## Y4Ti3O12 (space group R-3)
WC results
harmonic average of the effective mass of holes over crystal directions: 1.014 mₑ

## monoclinic Sc₂GeO₅ (space group C2/c), uniaxial strain ε = +1% along [010]
AM05 results
remark: doubtful
harmonic average of the effective mass of holes over crystal directions: 2.718 mₑ

## monoclinic Y₂SnTe₄ (space group Cm), external pressure of 0.5 GPa
TASK results
harmonic average of the effective mass of holes over crystal directions: 0.741 mₑ

## monoclinic Li₂SnGeO₄ (space group Cm)
DFT-PBEsol results
remark: doubtful
harmonic average of the effective mass of holes over crystal directions: 1.200 mₑ

## tetragonal AgYF₄ (space group P4/mmm)
DFT (LDA) results
remark: doubtful
harmonic average of the effective mass of holes over crystal directions: 6.046 mₑ

## BiCN2F (space group Cmcm)
DFT-PBEsol results
remark: doubtful
harmonic average of the effective mass of holes over crystal directions: 0.673 mₑ

## orthorhombic elemental fluorine (space group Fmmm), external pressure of 6 GPa
TASK results
remark: doubtful
harmonic average of the effective mass of holes over crystal directions: 2.800 mₑ

## triclinic C₁₀H₁₂N₄O₅S (space group P1)
PBEsol+D3 results
remark: doubtful
harmonic average of the effective mass of holes over crystal directions: 4.320 mₑ

## rhombohedral Sc₃Y₂Ga₂N₇ (space group R3m), (0001) in-plane biaxial strain of +2.4%, no out-of-plane cell relaxation
EV93 results
harmonic average of the effective mass of holes over crystal directions: 0.528 mₑ

## orthorhombic BeCd₂SeTe₂ (space group Imm2)
DFT-PBEsol results
remark: doubtful
harmonic average of the effective mass of holes over crystal directions: 0.216 mₑ

## tetragonal CsRbCa₂Sb₂ (space group P4mm), using the CsRbCa₂Bi₂ cell parameters
DFT-PBEsol results
remark: doubtful
harmonic average of the effective mass of holes over crystal directions: 2.615 mₑ

## Al4Si2SeS (space group Aem2)
HLE16 results
harmonic average of the effective mass of holes over crystal directions: 0.487 mₑ

## indium monophosphide, +6.75% shear, axes [001] and [110]
PBEsol+D3 results
harmonic average of the effective mass of holes over crystal directions: 0.131 mₑ
E_strained − E_unstrained: 15.32 meV per atom
shear stress: 2.867 GPa
observed: unstrained InP (sphalerite, F-43m): hole mass = 0.4 m_e

## orthorhombic AlGaS₂Se (space group Cmc2₁), biaxial ε_∥ = +0.8%, (010) plane
rev-vdW-DF2 results
harmonic average of the effective mass of holes over crystal directions: 0.600 mₑ
E_strained − E_unstrained: 1.172 meV per atom
mean biaxial stress (tension positive): 1.219 GPa

## triclinic MgCd₂Zn₂O₅ (space group P1), (001) in-plane biaxial strain of -3%, no out-of-plane cell relaxation
DFT-PBEsol results
remark: doubtful: it relaxed to a cell whose proportions differ from the given one's by over 8%
harmonic average of the effective mass of holes over crystal directions: 0.409 mₑ
E_strained − E_unstrained: 21.79 meV per atom
mean biaxial stress (tension positive): -8.953 GPa

## monoclinic C₇H₄Br₂O (space group P2₁/m), biaxial ε_∥ = -1.5%, (010) plane
rVV10 results
harmonic average of the effective mass of holes over crystal directions: 1.191 mₑ
E_strained − E_unstrained: 0.730 meV per atom
mean biaxial stress (tension positive): -0.634 GPa